With PBEsol+SOC, we obtain for the (100) surface of NdRh2P2 (P4/nmm, No. 129) (4.1 Å thick film) a work function φ of 3.94 eV.
With DFT-HSE06, we obtain for substitutional Ca on the Y site in YCuP (I4_1md, No. 109) (sublattice concentration 1/10) an average DOS within approximately ±0.4 eV of the Fermi level of 0.318 states/eV per atom.